{"compound": "Ge(100)-(2×1) surface made up of H–Ge–Ge–OH dimers with all OH groups on one side of the row", "system": "band of the symmetric C-H stretch of CH3 bonded to Si (3 modes per cell) at the reacting site after the step O-H* + SiMe3(NMe2) → O-SiMe3* + HNMe2, computational cell 1.3 nm² in area", "method": "r2SCAN+rVV10", "remark": "the product may have lower forms", "harmonic wave number of the lowest-energy mode in the band [1/cm]": 3007, "highest harmonic normal-mode frequency within the band [1/cm]": 3013}